{"formula": "GeS2 (germanium(IV) sulfide)", "sg": "P42/nmc", "case": "4 GPa", "xc": "r2SCAN+D3(BJ)", "electron band mass [mₑ]": 0.24}